Ra2P2S6 (space group P31m, No. 157) was studied in DFT-HSE06, where its theoretical band gap equals 3.2 eV.

Within DFT-r2SCAN, the (201) surface of Li17Zn15N16 (space group Cmm2, No. 35) is found to have a surface energy γ of 1.1 J/m².

Within DFT-r2SCAN, YAgSe2 (space group Pnma) is found to have an E_form of -1.4 eV/atom.

CuSO4 (copper sulfate) (space group P-1, No. 2) was studied in r²SCAN+U+rVV10, where its E_form equals -1.2 eV/atom. Experiment gives CuSO4 (chalcocyanite, Pnma) a formation enthalpy of -771.4 kJ/mol (298.15 K).

TaB (tantalum monoboride) (space group Pnma, No. 62) was studied in DFT-r2SCAN, where its net spin moment equals 0.0 Bohr magnetons per atom.

Within r²SCAN+rVV10, with faces that a learned potential relaxed and DFT didn't, CdIn6SnP8 (space group F-43m, No. 216) is found to have a nanoparticle formation energy ΔEf at a size of 5 nm, using slab models relaxed only with a machine-learned interatomic potential of -0.104 eV/atom.

Cs6Ag3Ta2SbTe12 (space group Fddd) was studied in r²SCAN+rVV10, where its theoretical density equals 5.43 g/cm^3, its ΔE vs. competing phases equals 14 meV per atom and its cohesive energy equals 3.38 eV/atom.

LiZnSnSbO6 (space group R3) was studied in DD-r²SCANH with spin-orbit coupling, where its DD-r²SCANH direct–fundamental gap difference Eg,dir − Eg equals 0.08 eV.